First-principles data

[hybrid DFT (HSE06)] Rb2ZrCl4Br2 (I4/m): atomic volume = 33 A^3/atom
[DFT (PBEsol)] Ga5Al2P3Sb4 (R3m), -3% biaxial strain in the (0001) plane (remark: doubtful: differences from other cells or methods may come from unequal k-meshes, smearings or other settings; without LO-TO splitting): highest optical phonon frequency at Γ = 431 1/cm